First-principles data

TaBO4 [I41/amd] / evGW0 / computed E_gap: 5.89 eV